{"formula": "SrMg₂InGe", "sg": "I4mm", "case": "at 4.5 GPa", "xc": "r²SCAN", "relative volume change [%]": -7.960}
{"formula": "Ti2ZrSiGe5", "sg": "C2", "xc": "HSE06", "calculated band gap E_g [eV]": 0.00}
{"formula": "NiAs-type MgTe", "case": "+2% uniaxial strain along [11-20], other dimensions held", "xc": "MN12-L", "direction-averaged hole mass m_h (harmonic mean) [m0]": 0.404}
{"formula": "Ru₃Cu₂Al₅", "sg": "P2/m", "xc": "r²SCAN", "DOS within ~0.2 eV of E_F [states/eV per atom]": 0.243}